With DFT-HSE06, we obtain for a sheet of GeBi₂Te₄ [#166] (1 layer) an electron affinity of 4.1 eV.
With PBE+D3, we obtain for the (11-20) surface of CdZnSeTe [R3m] (6.4 Å film) an electron affinity of 3.8 eV.
Calculations on Al₂CS (112̄0) [#160] (3.4 Å film) with DFT-HSE06 yield an electron affinity of 2.6 eV.
Calculations on hafnium(IV) oxide (100) [#137] (12.4 Å film) with DFT-PBEsol yield an electron affinity of 1.8 eV. In experiments on HfO2 (phase not stated), the electron affinity is 2.7 eV.
With DFT-HSE06, we obtain for In₃Ga₂P₂As₃ (112̄0) [#160] (6.2 Å film) an electron affinity of 4.4 eV.
Calculations on a sheet of r-boron nitride (3 layers) with DFT-PBEsol (remark: doubtful) yield an electron affinity of 1.8 eV. Experiment gives BN (cubic, F-43m) an electron affinity of -0.3 eV.
Calculations on Al₂GaAs₃ (100) [#119] (10.0 Å film) with DFT-PBE yield an electron affinity of 4.4 eV.